Calculated properties

compound  space group  case  functional  remark  result
As3 Cs2  Fmmm  -  HSE  -  cell length a 9.799 Å; b-axis lattice constant 10.55 Å; lattice constant c 15.92 Å
Cu2CoIrS4  Pm  -  HSE  doubtful: it includes the strain energy of another functional's geometry  ΔE_mix vs. P21/m CuIrS2 and P21/m CuCoS2 12.97 meV per atom
Au1 Ir1 Ti4  P4/mmm  -  PET-OMAD-S (machine-learned potential)  doubtful: it relaxed to a cell whose proportions differ from the given one's by over 8%  volume per atom 16 Å³/atom
Al1 In6 N8 Sc1  C2/m  neutral V_In center (site 2 of 3), 32-atom cell  r²SCAN  -  total magnetization of the cell 3 μ_B; maximum local spin moment 0.436 μ_B
Al3 Ba1 Pt2 Sr1  Cm  -  GGA-PBEsol  -  K0 71 GPa
Hf2Mo3Si4  P21/c  (010) surface, 10.0 Å film  HSE  -  electron work function 3.7 eV
Cd1 Pb3 Sn1 Te5  Cm  -  HSE  -  calculated VBM–CBM gap 0.7 eV
Br6 Mg1 Sc2  C2/m  ultrathin sheet, 1 layer  r²SCAN  -  electronic density of states near the Fermi level (within about 0.2 eV) 0.649 states/eV per atom
Mo5 Nb2 Ta1  I4/mmm  neutral H_i center, 32-atom cell  vdW-DF2  -  electronic density of states near the Fermi level (within about 0.4 eV) 0.563 states/eV per atom
BaSrBiF2  I4mm  -  r²SCAN  -  electronic density of states near the Fermi level (within about 0.4 eV) 0.171 states/eV per atom
NiCu3Al2  P3m1  Si substituting for Al (site 3 of 4), 25% Si  HSE  -  spin polarization near EF -0.96 %; maximum local spin moment 1.215 μ_B
Y2PdAs2  P63mc  (11-20) surface, 8.5 Å film  GGA-PBEsol  -  surface energy γ 1.3 J/m^2